crystal, symmetry, case, functional, remark, result
Ti2CN, No. 2, "oxygen substituting for carbon (OC) (site 1 of 2), 1 out of 6", HSE06, -, "near-Fermi-level density of states (DOS, window half-width ≈ 0.4 eV) 0.281 states/eV per atom"
YUO4, I41/amd, -, PBEsol+SOC, doubtful, "near-Fermi-level density of states (DOS, window half-width ≈ 0.4 eV) 0.780 states/eV per atom; highest spin moment of any atom 0.653 μB; largest absolute orbital contribution to an atom's magnetic moment 0.937 μB"
Sr6NbO8, No. 225, "neutral oxygen-site vacancy (VO) (5-fold site), supercell of 30 atoms", PBEsol, -, "near-Fermi-level density of states (DOS, window half-width ≈ 0.4 eV) 0.416 states/eV per atom"
Ti4CN3, No. 13, -, r²SCAN+D3(BJ), -, "near-Fermi-level density of states (DOS, window half-width ≈ 0.4 eV) 0.340 states/eV per atom"
Sc4IrNiCu2, No. 166, "neutral copper-site vacancy (VCu), supercell of 32 atoms", r2SCAN, -, "near-Fermi-level density of states (DOS, window half-width ≈ 0.4 eV) 0.649 states/eV per atom"
AgCuPS4, I-4, "neutral S-on-Ag antisite, 35-atom cell", LDA, -, "near-Fermi-level density of states (DOS, window half-width ≈ 0.4 eV) 0.496 states/eV per atom"
NiAs-type ZrTe, -, -, PBEsol, -, "near-Fermi-level density of states (DOS, window half-width ≈ 0.4 eV) 0.416 states/eV per atom; modulus of rigidity (Hill average) 66.20 GPa; Young's modulus (Voigt–Reuss–Hill average) 164.2 GPa; elastic constant C11 145.5 GPa; elastic constant C12 65.29 GPa; elastic constant C13 85.35 GPa"
Ti2V3Fe, No. 166, -, HISS, -, "near-Fermi-level density of states (DOS, window half-width ≈ 0.4 eV) 0.627 states/eV per atom"
YMnB4, No. 55, "titanium substituting for manganese (TiMn), 1 out of 8", PBEsol, -, "near-Fermi-level density of states (DOS, window half-width ≈ 0.4 eV) 0.285 states/eV per atom; DOS spin polarization near EF 11.48 %; net spin magnetic moment per cell 4.838 μB; highest spin moment of any atom 0.983 μB"
Sc4AsS3, I4/mmm, -, HSEsol, -, "near-Fermi-level density of states (DOS, window half-width ≈ 0.4 eV) 0.393 states/eV per atom"
MgAuSb, No. 119, biaxially strained by -2% in the (001) plane, vdW-DF, doubtful: it relaxed to a cell whose proportions differ from the given one's by over 8%, "near-Fermi-level density of states (DOS, window half-width ≈ 0.4 eV) 0.188 states/eV per atom"
Ca2CuZn4Ge3, No. 115, "neutral native copper interstitial (Cu_i), supercell of 30 atoms", LDA, -, "near-Fermi-level density of states (DOS, window half-width ≈ 0.4 eV) 0.248 states/eV per atom"